Calculated properties

When H on the As site in zinc blende AlAs (charge +2, H relaxed off the site, no free-carrier scattering) is calculated with PBEsol (partly with r2SCAN force constants) + T-matrix and Boltzmann transport (remark: the same calculation in r2SCAN missed its lab check on dopants that give free carriers; the defect's scattering is probably a little low), the lattice thermal conductivity at 300 K (1e17 defects/cm³) is 70.2 W/(m K), the lattice thermal conductivity at 300 K (1e18 defects/cm³) is 67.1 W/(m K), the lattice thermal conductivity at 300 K (1e19 defects/cm³) is 49.6 W/(m K), the lattice thermal conductivity at 300 K (1e20 defects/cm³) is 20.4 W/(m K) and the lattice thermal conductivity at 300 K (1e21 defects/cm³) is 6.50 W/(m K).

When interstitial Mn in wurtzite AlN [P63mc] (charge +1, no free-carrier scattering, 1e20 defects/cm³, averaged over directions) is calculated with PBEsol (partly with r2SCAN force constants) + T-matrix and Boltzmann transport (remark: the same calculation in r2SCAN missed its lab check on dopants that give free carriers; the defect's scattering is probably a little low), the lattice thermal conductivity at 300 K (with only the defect's force-constant change, as if it had no mass) is 216 W/(m K).

When Ta on C's site in 4H-SiC [P63mc] (4H polytype, quasi-cubic (k) C site, charge +1, Ta relaxed off the site, no free-carrier scattering, averaged over directions) is calculated with PBEsol (partly with r2SCAN force constants) + T-matrix and Boltzmann transport (remark: the same calculation in r2SCAN missed its lab check on dopants that give free carriers; the defect's scattering is probably a little low; rough, as it's largely extrapolated to long waves; from a small supercell, whose images affect the defect strongly), the lattice thermal conductivity at 300 K (1e21 defects/cm³) is 27.7 W/(m K).

We ran r2SCAN + T-matrix and Boltzmann transport on O on the P site in zinc blende BP [F-43m, cubic] (charge -1, O relaxed off the site, no free-carrier scattering) (remark: this method missed its lab check on dopants that give free carriers) and found that its lattice thermal conductivity at 300 K (1e17 defects/cm³) is 470 W/(m K), its lattice thermal conductivity at 300 K (1e18 defects/cm³) is 449 W/(m K), its lattice thermal conductivity at 300 K (1e19 defects/cm³) is 339 W/(m K), its lattice thermal conductivity at 300 K (1e20 defects/cm³) is 157 W/(m K) and its lattice thermal conductivity at 300 K (1e21 defects/cm³) is 53.3 W/(m K).